Computed values

Task: estimate the HSE06 hybrid DFT result for In4Ga2AsP5 (Cm) (remark: doubtful: it includes the strain energy of another functional's geometry).
Answer: enthalpy of mixing ΔH_mix from the Imm2 end members In2GaP3 and In2GaAs3 -0.537 meV/atom

Q: What does optB86b-vdW give for a two-dimensional structure of SbVSe4 (P2/m) (layer count 2) (remark: doubtful)?
A: The WF is 5.46 eV.